Simulation summary

r2SCAN+rVV10 run on uncovered W(110) surface, reaction AlHMe2 → AlMe2* + H* (dissociative adsorption), surface cell area 1.13 nm² finished: R(Al-H) in the transition-state geometry, bond broken = 2.06 angstrom, lower-bound estimate of the transition structure's imaginary frequency = 453 cm⁻¹